At the HSE06 hybrid DFT level, zinc aluminate spinel (Fd-3m, cubic) shows a calculated widest gap near the Fermi level of 5.979 eV and a calculated gap between filled and empty levels of 5.979 eV.
At the DFT (PBEsol) level, Y8Ni (P-62m) shows a density of states within about 0.4 eV of the Fermi level of 1.233 states/eV per atom.